First-principles data

## La₃MnGaS₇ (lanthanum manganese gallium sulfide) (P6₃, no. 173), neutral oxygen at an interstitial site (Oᵢ), 24 atoms per supercell
PBEsol+SOC results
remark: not the ground state
net spin moment of the cell: 9.992 μB
largest spin moment on one atom: 4.190 μB
largest orbital moment on one atom, in size: 0.006 μB